{"compound": "interstitial H in amorphous In-Al-Zn oxide (In:Al:Zn = 3:1:2)", "system": "charge -1, with H bonded to In at 1.79 Å, Zn at 1.86 Å, and 2.28 Å from the nearest O", "method": "r2SCAN", "remark": "a learned potential made the glass; this method's wavenumbers just missed their lab check", "frequency of the highest harmonic H mode [1/cm]": 1670, "Bader charge on H [e]": -0.44}
{"compound": "amorphous form of Ga2O3", "system": "Ga atom (bonded to 4 O; 3.90 Å from the defect) at an O vacancy holding two H (charge +2; as one H on metal and a hydroxyl; the missing O was bonded to 3 Ga; nearest metals Ga at 1.8 Å, Ga at 1.9 Å, Ga at 2.3 Å, Ga at 3.0 Å and Ga at 3.7 Å)", "method": "r2SCAN", "remark": "not checked against measurements; a learned potential made the glass; without the cell's charged background, about 0.2 eV higher per unit of positive charge; with the core hole its sign may differ", "initial-state ΔBE(Ga 1s) vs. the Ga mean in the defect-free film [eV]": 0.55, "initial-state gallium 1s core-electron binding energy minus that of the same atom without the defect [eV]": 0.09}
{"compound": "bare MgO(100)", "system": "etch step COF2(g) → COF (on 1 Mg and 1 O) + F (on 2 Mg), with the surface's Mg-O parted (COF2 breaking its C-F bond), 1.41 nm² cell", "method": "r2SCAN+rVV10", "remark": "not checked against measurements; a lower path may exist; the path starts from an adduct; the product is barely a minimum; the saddle covers only a later part of the step; the saddle covers only part of the step; the saddle may be that of another motion", "reverse activation barrier [eV]": 0.01}
{"compound": "bare Pt(111) slab", "system": "surface Pt atom (bonded to 9 Pt, and to Cl of the adsorbate; 0.1 Å above the adsorbate-free surface's top heavy atom; one of 2 alike) beside intact adsorbed HfCl4, at a coverage of 0.94/nm²", "method": "r2SCAN+rVV10", "shortest Pt–Pt bond length [Å]": 2.77, "Pt-Pt bond length (max) [Å]": 2.85, "substrate–adsorbate bond distance d(Pt–Cl) [Å]": 2.42}
{"compound": "reaction SiH3Cl* → SiH3* + Cl* on Si-terminated MnP-type RhSi(011) (axes b < a < c) precovered with 8.8 Cl per nm²", "system": "in-plane cell area 1.58 nm²", "method": "harmonic transition-state theory on RPBE//rev-vdW-DF2", "remark": "the reactant is unbound in this method, so this means little", "log10 of the rate constant of the forward reaction in s⁻¹ at 200 °C": -16.1, "log10 of the rate constant of the forward reaction in s⁻¹ at 300 °C": -11.2, "log10 of the rate constant of the forward reaction in s⁻¹ at 400 °C": -7.8}
{"compound": "Pd atom inserted into amorphous Si3N4", "system": "average of the lowest-energy sites of the cells", "method": "PBEsol on r2SCAN geometries", "remark": "not checked against measurements; a learned potential made the glass; the guest binds to a flaw of the glass in some cells", "(+2/+1) defect level above the top of the valence band [eV]": 0.38, "(+1/0) defect level above the top of the valence band [eV]": 0.54}
{"compound": "IrO2", "space_group": "P42/mnm", "system": "dissolved Sb, rich limits set by the pure elements or spontaneous vacancies, ignoring other compounds", "method": "PBEsol on r2SCAN geometries", "remark": "not checked against measurements; this route is in doubt", "Ir-rich equilibrium activation enthalpy of interstitial diffusion, with its most stable site as the zero of energy [eV]": 6.88, "O-rich equilibrium activation enthalpy of interstitial diffusion, with its most stable site as the zero of energy [eV]": 9.53}
{"compound": "Si vacancy near the interface in a HfO2/SiO2/Si0.75Ge0.25(001) stack, Si0.75Ge0.25 strained to Si", "system": "IF 4, lower (001) Si0.75Ge0.25 face against SiO2, depth 7.3 Å in Si0.75Ge0.25, NN: 1 Ge, 3 Si", "method": "HSE06", "remark": "one site in one model; a nearby site is lower; a lower state of another sort isn't counted; includes a wider rearrangement of the stack; the carrier is trapped on other atoms nearby; not converged with the cell's size; this method missed its lab check", "effective correlation energy U for defect charge q = 0 [eV]": 0.27}
{"compound": "individual Mn atom on an uncovered TaC(100) substrate", "method": "RPBE", "remark": "the same calculation in r2SCAN+rVV10 missed its lab check on metal adatoms", "E_ads (vs. isolated atom, negative = bound) [eV]": -1.693}
{"compound": "4H-SiC with SiO2 films on its polar faces", "system": "C atom (bonded to 1 C at 1.52 Å and 3 Si at 1.97 to 1.98 Å; 1.6 Å from the defect's centre; 3.2 Å into the 4H-SiC from the interface at the C face (000-1) of 4H-SiC) at a Si vacancy (charge +2; 3.8 Å into the 4H-SiC from the interface at the C face (000-1) of 4H-SiC) in a stack", "method": "HSE06", "remark": "one small model of the interface; atoms move off their sites", "ground-state IAO charge of C [e]": -0.71}
{"compound": "rutile SnO2", "space_group": "P42/mnm", "system": "In on Sn's site next to interstitial H, charge +1, spin 1/2, about C1 symmetry, nucleus: Sn with 6 O at 2.01 to 2.18 Å, 2.18 Å from the atom with the most spin", "method": "r2SCAN on HSE06 geometries", "Voronoi spin population of the atom [electrons]": -0.007}
{"compound": "amorphous As2Se3 network", "system": "one NH3 molecule, transition-state structure in one cell's limiting constriction, whose centre lies 2.09 Å from the nearest atom of the undistorted network, shortest contact 2.48 Å from guest N to host As", "method": "r2SCAN+rVV10", "remark": "a learned potential made the glass; a lower path may be missing", "net Bader charge on the molecule [e]": 0.06, "longest intramolecular bond length [Å]": 1.021, "maximum atomic displacement of the glass [Å]": 1.24, "strain energy of the glass network [eV]": 0.58}